DFT results

With r²SCAN, we obtain for substitutional Mn on the Ir site at the Σ3 (112)[1-10] symmetric tilt grain boundary of CsCl-type IrAl (substituting for Ir 1.4 Å from the boundary plane, one solute atom per 0.88 nm²) (remark: not checked against measurements) a segregation energy from a substitutional site in bulk IrAl (negative if bound) of 0.08 eV.